{"compound": "2H-NbSe2", "space_group": "P63/mmc", "system": "I substituting for Se, 1 in 16", "method": "MACE-MPA-0 (machine-learned potential)", "remark": "doubtful: it includes the strain energy of another functional's geometry", "energy of substitution [eV]": 0.38}
{"compound": "Zn3AuPt2Y3", "space_group": "No. 157", "system": "point defect Ni_{Pt}, 1 out of 6", "method": "DFT-HSE06", "remark": "doubtful: it includes the strain energy of another functional's geometry", "energy of substitution [eV]": 1.98}
{"compound": "SrYAgSe3", "space_group": "Cmcm", "system": "P substituting for Se (5-fold site), 1 in 18", "method": "r2SCAN+D3(BJ)-ATM+SOC", "remark": "doubtful: it includes the strain energy of another functional's geometry", "energy of substitution [eV]": 2.60}
{"compound": "AlIr3V2", "space_group": "No. 123", "system": "point defect Zn_{Al}, 1 out of 4", "method": "DFT-HSE06", "energy of substitution [eV]": 1.57}
{"compound": "ZrSSe", "space_group": "Pm", "system": "Ta substituting for Zr (next to 4 S and 2 Se), 1 in 8", "method": "rVV10", "energy of substitution [eV]": 2.04}
{"compound": "Y2Zr2O7 (yttrium zirconate)", "space_group": "No. 12", "system": "point defect F_{O} (4-fold site), 1 out of 21", "method": "SevenNet-l3i5+D3(BJ) (machine-learned potential)", "energy of substitution [eV]": 0.15}
{"compound": "Nb3TiC2N2", "space_group": "No. 139", "system": "point defect Hf_{Nb} (next to 2 C and 4 N), 1 out of 12", "method": "r2SCAN+SOC", "remark": "doubtful: it includes the strain energy of another functional's geometry", "energy of substitution [eV]": -1.43}
{"compound": "hexagonal perovskite barium nickel trioxide", "system": "point defect Be_{O}, 1 out of 18", "method": "DFT-PBEsol", "energy of substitution [eV]": 0.92}
{"compound": "AlPt7", "space_group": "No. 225", "system": "point defect Ge_{Al}, 1 out of 4", "method": "DFT-HSE06", "energy of substitution [eV]": 1.53}
{"compound": "Hf2Sb", "space_group": "I4/mmm", "system": "Bi substituting for Sb, 1 in 16", "method": "optB88-vdW", "remark": "doubtful: it includes the strain energy of another functional's geometry", "energy of substitution [eV]": 0.87}
{"compound": "Pb7S2Te5", "space_group": "No. 2", "system": "point defect Ge_{Pb} (next to 3 S and 3 Te), 1 out of 14", "method": "r2SCAN+rVV10+SOC", "remark": "doubtful: the cells may differ in a second way, such as a distortion that only some of them made, so their differences needn't come from the stated change", "energy of substitution [eV]": 0.83}
{"compound": "L12 SnPt3", "system": "point defect Be_{Sn}, 1 out of 8", "method": "r2SCAN+SOC", "energy of substitution [eV]": 0.39}
{"compound": "Zn4SSeTe2", "space_group": "No. 160", "system": "point defect Hg_{Zn} (next to 3 S and 1 Te), 1 out of 16", "method": "DFT-HSE06", "remark": "doubtful: it includes the strain energy of another functional's geometry", "energy of substitution [eV]": 0.89}
{"compound": "Ga3AlBAs5", "space_group": "Cm", "system": "Sn substituting for Ga (site 2 of 3), 1 in 15", "method": "r2SCAN+rVV10", "remark": "doubtful: it includes the strain energy of another functional's geometry", "energy of substitution [eV]": 1.69}
{"compound": "Au4Ti", "space_group": "No. 12", "system": "point defect As_{Au}, 1 out of 24", "method": "DFT-PBEsol", "energy of substitution [eV]": 1.06}
{"compound": "IrFeCaP2", "space_group": "No. 119", "system": "point defect Sb_{P}, 1 out of 10", "method": "DFT-r2SCAN", "remark": "doubtful: the cells may differ in a second way, such as a distortion that only some of them made, so their differences needn't come from the stated change", "energy of substitution [eV]": 1.65}
{"compound": "Sc2SbBi", "space_group": "No. 194", "system": "point defect Y_{Sc}, 1 out of 16", "method": "DFT-r2SCAN", "energy of substitution [eV]": -0.35}
{"compound": "PdPtLa2Mg4", "space_group": "No. 38", "system": "point defect Ba_{La} (next to 10 Mg and 3 Pd), 1 out of 6", "method": "MACE-MPA-0 (machine-learned potential)", "energy of substitution [eV]": 0.69}
{"compound": "Co21Ga2B6", "space_group": "Fm-3m", "system": "C substituting for B, 1 in 6", "method": "DFT-r2SCAN", "energy of substitution [eV]": 1.03}
{"compound": "U2FeS5", "space_group": "C2/c", "system": "As substituting for S (3-fold site), 1 in 20", "method": "DFT-PBEsol", "energy of substitution [eV]": 1.47}
{"compound": "InGaZnO4 (indium gallium zinc oxide)", "space_group": "No. 160", "system": "point defect Fe_{In}, 1 out of 4", "method": "r2SCAN+rVV10", "energy of substitution [eV]": 1.07}
{"compound": "In3Sr9O2", "space_group": "No. 147", "system": "point defect Pb_{In} (site 1 of 2), 1 out of 9", "method": "DFT-HSE06", "energy of substitution [eV]": -0.91}
{"compound": "BaSi4O9", "space_group": "P-6c2", "system": "Pb substituting for Si (4-fold site), 1 in 8", "method": "DFT-HSE06", "energy of substitution [eV]": 7.89}
{"compound": "γ′-Ni3Al", "space_group": "Pm-3m", "system": "Nb substituting for Al, 1 in 8", "method": "DFT-PBEsol", "energy of substitution [eV]": 0.03}
{"compound": "RhIrMg4Ge2", "space_group": "No. 187", "system": "point defect Si_{Ge} (next to 3 Ir), 1 out of 8", "method": "DFT-HSE06", "energy of substitution [eV]": -0.42}
{"compound": "MgCu2Zn10", "space_group": "P-1", "system": "Pt substituting for Cu (site 2 of 2), 1 in 4", "method": "DFT-HSE06", "energy of substitution [eV]": -1.56}
{"compound": "K2RbCs3Sb2", "space_group": "No. 156", "system": "point defect Ca_{K} (site 1 of 2), 1 out of 8", "method": "DFT-HSE06", "remark": "doubtful: it includes the strain energy of another functional's geometry", "energy of substitution [eV]": -0.10}
{"compound": "TaWMo2Se8", "space_group": "P-6m2", "system": "Hf substituting for Mo, 1 in 6", "method": "MACE-MPA-0 (machine-learned potential)", "remark": "doubtful: it includes the strain energy of another functional's geometry", "energy of substitution [eV]": -1.07}
{"compound": "Ga7Te10", "space_group": "R32", "system": "Al substituting for Ga (site 1 of 3), 1 in 14", "method": "DFT-r2SCAN", "energy of substitution [eV]": -0.12}
{"compound": "inverse Heusler GaCoMn2", "system": "point defect In_{Mn} (next to 4 Co and 4 Mn), 1 out of 16", "method": "PET-OMat-S (machine-learned potential)", "energy of substitution [eV]": 1.62}
{"compound": "Sn4Cu3PdSr2", "space_group": "No. 21", "system": "point defect La_{Sr}, 1 out of 6", "method": "PET-OMAD-S (machine-learned potential)", "energy of substitution [eV]": -0.55}
{"compound": "SrBa3", "space_group": "No. 187", "system": "point defect Cs_{Ba} (next to 12 Ba), 1 out of 27", "method": "DFT-HSE06", "energy of substitution [eV]": 0.53}